With harmonic transition-state theory on rev-vdW-DF2, we obtain for the H-transfer step from adsorbed MoO(OH)Cl$_2$ to the Mo(321) surface, MoO(OH)Cl$_2$* → MoO$_2$Cl$_2$* + H* (remark: this method missed its lab check on barriers) a log10 of the forward rate constant in s⁻¹ (200 °C) of 6.3, a log10 of the forward rate constant in s⁻¹ (300 °C) of 7.4, a log10 of the forward rate constant in s⁻¹ (400 °C) of 8.2 and a log10 of the backward rate constant in s⁻¹ (300 °C, per site at unit coverages) of -0.5. With harmonic transition-state theory on RPBE//rev-vdW-DF2, we obtain for SiClF_ad → SiCl_ad + F_ad on IrSi (011) (Si-terminated, axes b < a < c) a log10 of the forward rate constant in s⁻¹ (200 °C) of 8.4, a log10 of the forward rate constant in s⁻¹ (300 °C) of 9.2, a log10 of the forward rate constant in s⁻¹ (400 °C) of 9.7 and a log10 of the backward rate constant in s⁻¹ (300 °C, per site at unit coverages) of 7.9. With harmonic transition-state theory on RPBE//rev-vdW-DF2, we obtain for *CH$_3$CH → *CH$_3$C + *H on CoSi$_2$(111) (Si-terminated) a log10 of the forward rate constant in s⁻¹ (200 °C) of 0.6, a log10 of the forward rate constant in s⁻¹ (300 °C) of 2.9, a log10 of the forward rate constant in s⁻¹ (400 °C) of 4.5 and a log10 of the backward rate constant in s⁻¹ (300 °C, per site at unit coverages) of 6.8. With harmonic transition-state theory on optB88-vdW//rev-vdW-DF2, we obtain for the step in which adsorbed Al(CH3)3Cl and adsorbed RuCl3 react to give adsorbed Al(CH3)2Cl and adsorbed Ru(CH3)Cl3 on Al-terminated RuAl(100) (remark: the same calculation in rev-vdW-DF2 missed its lab check on barriers; an adsorbate has partly split; a bond is so stretched that an adsorbate may be little more than its pieces; close to its periodic image, so may depend on the cell's size; the barrier may be far too high, as the path may not begin at the reactant's lowest pose; only an estimate, as no saddle converged) a log10 of the forward rate constant in s⁻¹ (200 °C, per site at unit coverages) of -0.3, a log10 of the forward rate constant in s⁻¹ (300 °C, per site at unit coverages) of 1.7 and a log10 of the forward rate constant in s⁻¹ (400 °C, per site at unit coverages) of 3.2. With harmonic transition-state theory on optB88-vdW//rev-vdW-DF2, we obtain for the decomposition of adsorbed Ir(acac)(CO) to adsorbed Ir(CO) and adsorbed acetylacetonate on the (211) surface of iridium (acac: acetylacetonate) (remark: the same calculation in rev-vdW-DF2 missed its lab check on barriers; the barrier may be too low, as DFT didn't follow the whole path) a log10 of the forward rate constant in s⁻¹ (200 °C) of 10.9, a log10 of the forward rate constant in s⁻¹ (300 °C) of 11.5, a log10 of the forward rate constant in s⁻¹ (400 °C) of 12.0 and a log10 of the backward rate constant in s⁻¹ (300 °C, per site at unit coverages) of 7.4. With harmonic transition-state theory on rev-vdW-DF2, we obtain for the step in which adsorbed Al(CH3)3 and adsorbed RhCl3 react to give adsorbed Al(CH3)3Cl and adsorbed RhCl2 on Al/Rh-terminated RhAl(110) (remark: this method missed its lab check on barriers; close to its periodic image, so may depend on the cell's size; further bonds break past the saddle) a log10 of the forward rate constant in s⁻¹ (200 °C, per site at unit coverages) of 9.3, a log10 of the forward rate constant in s⁻¹ (300 °C, per site at unit coverages) of 9.7 and a log10 of the forward rate constant in s⁻¹ (400 °C, per site at unit coverages) of 10.0. With harmonic transition-state theory on optB88-vdW//rev-vdW-DF2, we obtain for the reaction Co(iPr-amd)2* + H* → Co(iPr-amd)* + HiPr-amd* on Co/Si-terminated CoSi(100) (HiPr-amd: N,N'-diisopropylacetamidine, iPr-amd: N,N'-diisopropylacetamidinate) (remark: the same calculation in rev-vdW-DF2 missed its lab check on barriers; close to its periodic image, so may depend on the cell's size; the barrier may be far too high, as the path may not begin at the reactant's lowest pose) a log10 of the forward rate constant in s⁻¹ (200 °C, per site at unit coverages) of 1.0, a log10 of the forward rate constant in s⁻¹ (300 °C, per site at unit coverages) of 3.1, a log10 of the forward rate constant in s⁻¹ (400 °C, per site at unit coverages) of 4.6 and a log10 of the backward rate constant in s⁻¹ (300 °C, per site at unit coverages) of 0.1. Calculations on scission of surface-bound CH$_3$NH into surface-bound CH$_3$ and NH on the Al/Ni termination of NiAl(110) with harmonic transition-state theory on r2SCAN+rVV10//rev-vdW-DF2 (remark: the same calculation in rev-vdW-DF2 missed its lab check on barriers) yield a log10 of the forward rate constant in s⁻¹ (200 °C) of -4.1, a log10 of the forward rate constant in s⁻¹ (300 °C) of -1.1, a log10 of the forward rate constant in s⁻¹ (400 °C) of 1.1 and a log10 of the backward rate constant in s⁻¹ (300 °C, per site at unit coverages) of -4.0.